crystal; functional; remark; result
Sc(cyclo[C(CH2)CHCHCHCH])(MeCp) adsorbed on Al/Sc-terminated Al3Sc(111); optB88-vdW//rev-vdW-DF2; the same calculation in rev-vdW-DF2 missed its lab check; formation energy (against Sc(s), CH4(g) and H2(g)) 9.29 eV
CH3C(CH2)C(CH2)(CH3)O on the (10-11) surface of ruthenium; RPBE//rev-vdW-DF2; the same calculation in rev-vdW-DF2 missed its lab check; formation energy (against CH4(g), H2O(g) and H2(g)) 6.39 eV
Mo(CH2CHCH2)(CO)2 on the (111) surface of molybdenum; optB88-vdW//rev-vdW-DF2; the same calculation in rev-vdW-DF2 missed its lab check; formation energy (against Mo(s), CH4(g), H2O(g) and H2(g)) 3.00 eV
Ni(CH2CHCH2) on the Ni/Si-terminated (111) surface of NiSi; RPBE//rev-vdW-DF2; the same calculation in rev-vdW-DF2 missed its lab check; formation energy (against Ni(s), CH4(g) and H2(g)) 2.17 eV